DFT results

crystal	case	theory	remark	result
an isolated pair of neutral P and Ta atoms	lowest electronic state found, spin-unrestricted	scalar-relativistic LDA	unlike r2SCAN's	2M_S at R = 1.4 Å 2
a-HfO2 slab with 6.7 surface OH per nm²	reaction O-H* + HfCp2Cl2 → O-Hf(C5H5)Cl2* + CpH (HfCp2Cl2 = dichlorobis(cyclopentadienyl)hafnium) at a full inhibitor layer of bis(dimethylamino)dimethylsilane (bound by SiMe2(NMe2)2 + H* → SiC4H12N* + C2H7N; 1.7 per nm²), less one molecule per cell,, 1.19 nm² cell	ωB97M-V//r²SCAN+rVV10	not checked against measurements; from a constrained structure, not a true saddle; one patch of a glass that a learned potential made	ETS relative to the separated reactants 0.90 eV; activation barrier from the adsorbed state 2.36 eV; inhibitor-induced shift in transition-state energy (inhibited minus uninhibited surface, each at its best site) 1.56 eV
layer of adsorbed C2H5C5H4 on a Co(0001) slab	1.33 nm² cell	r²SCAN+rVV10//rev-vdW-DF2	not checked against measurements; at best metastable in rev-vdW-DF2; a forced packing, past saturation; its magnetic state may differ from rev-vdW-DF2's	average formation energy per adsorbed species at 4.5 per square nanometre, relative to CH4 and H2 in the gas phase 7.57 eV
two-atom system of uncharged Sr and Xe in free space	lowest electronic state found	scalar-relativistic r²SCAN	-	highest occupied molecular orbital energy at a separation of 1.4 Å -3.18 eV; highest occupied molecular orbital energy at a separation of 1.5 Å -3.12 eV; highest occupied molecular orbital energy at a separation of 1.6 Å -3.12 eV; highest occupied molecular orbital energy at a separation of 1.8 Å -3.04 eV; highest occupied molecular orbital energy at a separation of 2 Å -2.97 eV; highest occupied molecular orbital energy at a separation of 2.2 Å -2.96 eV
Ir(211): cyclo[CH2CH2CH2CH2CH2CH2]* → cyclo[CH2CH2CH2CH2CH2CH]* + H*	-	rev-vdW-DF2	this method missed its lab check	energy barrier for the surface reaction from the adsorbed initial state 0.30 eV; transition-state energy relative to the gas-phase reactant -0.54 eV
appearance of Cl⁺ from gaseous AlH2Cl under electron impact (co-products: AlH2 + 2 e⁻)	-	PBE0-D3(BJ)//ωB97X-D3(BJ)	not checked against measurements	reaction threshold energy from thermochemistry at 0 K 17.98 eV
wurtzite CoO(0001) with 5.7 bridging OH per nm² (a model of cobalt's native oxide)	tetrakis(dimethylamido)hafnium adsorbed on a full inhibitor layer of acetic acid (bound by AcOH + OH* → C2H3O2* + H2O; 5.7 per nm²), less one molecule per cell,, 1.40 nm² cell	optB88-vdW//r²SCAN+rVV10	not checked against measurements; this method nearly closes the oxide's gap	molecular ΔE_ads (negative for binding) -1.06 eV
TiO2/GeO2 superlattice (rutile phase, (110) stacking)	1 and 3 cation planes in turn, stress-free	r²SCAN+rVV10	not checked against measurements	total energy minus that of 0.25 rutile TiO2 and 0.75 rutile GeO2 combined 28.3 meV per formula unit